formula & method & remark & activation energy from the adsorbed reactant [eV] \\
\hline
MoBr$_{2}$_ads → MoBr_ads + Br_ads on silicon-terminated tetragonal MoSi$_{2}$(112) & optB88-vdW//rev-vdW-DF2 & the same calculation in rev-vdW-DF2 missed its lab check & 0.51 \\